Calculated properties

| Crystal | Symmetry | System | Theory | Remark | Result |
|---|---|---|---|---|---|
| Ru<sub>2</sub>Si | Pnma | freestanding 0.99-nm-thick (001)-oriented thin film, 16 atomic planes, both surfaces ending in Si 0.24 Å above the adjacent Ru plane as cut | r2SCAN meta-GGA | - | Fermi-level DOS per atom 0.711 states/(eV atom) |
| gaseous MoCp2Cl2 | - | name: dichlorobis(cyclopentadienyl)molybdenum | ωB97M-V//ωB97X-D3(BJ) | not checked against measurements | ionization energy without geometry relaxation 6.97 eV; adiabatic ionization energy 6.65 eV; vertical first electron affinity 0.21 eV; EA (adiabatic, anion made up of loosely associated fragments) 1.73 eV; VDE of the anionic complex of weakly interacting fragments 3.29 eV |
| Ga-Zn-O in the amorphous phase (Ga:Zn at. ratio 1:5) | - | O atom (neighbours Zn at 1.93 Å (which has 3 O), Zn at 2.03 Å (4 O), Zn at 2.07 Å (3 O), Zn at 2.14 Å (4 O); 3.1 Å from the defect) at an O vacancy holding one H (charge 0; as H on metal; the missing O was bonded to 4 Zn; nearest metals Zn at 1.7 Å, Zn at 2.1 Å, Zn at 2.2 Å, Zn at 2.7 Å and Ga at 3.2 Å) | LAK on r2SCAN geometries | not checked against measurements; a learned potential made the glass; it may ionize in a larger cell; this form is never the stable one in HSE06 | isotropic component of the ¹⁷O hyperfine tensor -119 MHz; smallest-magnitude principal value of the ¹⁷O hyperfine tensor -112 MHz; ¹⁷O hyperfine principal value (intermediate in magnitude) -113 MHz; oxygen-17 principal hyperfine parameter A of largest magnitude -132 MHz |
| Cl occupying an Al site at the coincidence-site-lattice Σ9 (221)[1-10] symmetric tilt boundary in CsCl-type NiAl | - | solute swapped for an Al atom 2.2 Å from the plane of the boundary, one per 0.74 nm² of boundary area | r2SCAN meta-GGA | not checked against measurements | solute segregation energy, referenced to a substitutional site in bulk NiAl (negative values favour segregation) -0.95 eV |